Computed values

At the r2SCAN+rVV10 level, Co(CO)3(NO) adsorbed on TiN(111), with a full layer of NH in the places of the next N (coverage 1.08 per nm², intact) (remark: an idealized termination) shows a shortest adsorbate-surface Co(ads)···H(surf) contact (non-bonded) of 2.79 Å, a largest Co-N bond length change, adsorbed minus free molecule of 0.027 Å and a largest N-O bond length change, adsorbed minus free molecule of 0.012 Å.